Simulation summary

1. triclinic ZnTlAlS3Te [P1, #1]: HSE06 ρ_calc 4.830 g/cc, average distance from each atom to its closest neighbor 2.377 Å, lattice parameter a 5.501 Å, unit cell dimension b 5.565 Å, lattice parameter c 6.833 Å, S–neighbour distance averaged over the 3 closest atoms 2.406 Å
2. trigonal K2Ta2SeS3 [P3m1, #156]: r2SCAN ρ_calc 6.215 g/cc, average distance from each atom to its closest neighbor 2.668 Å, lattice parameter a 3.470 Å, lattice parameter c 15.76 Å, mean distance between the potassium site and the 6 closest atoms 3.113 Å
3. tetragonal CaAuRuSi2 [I-4m2, #119]: r2SCAN ρ_calc 7.567 g/cc, average distance from each atom to its closest neighbor 2.584 Å, lattice parameter a 4.100 Å, lattice parameter c 10.29 Å, mean distance between the gold site and the 4 closest atoms 2.460 Å
4. orthorhombic Hf3Zr2TiAu3Cu3 [Cmm2, #35]: r2SCAN ρ_calc 12.01 g/cc, average distance from each atom to its closest neighbor 2.762 Å, lattice parameter a 4.763 Å, unit cell dimension b 14.29 Å, lattice parameter c 6.285 Å, Ti–neighbour distance averaged over the 14 closest atoms 3.075 Å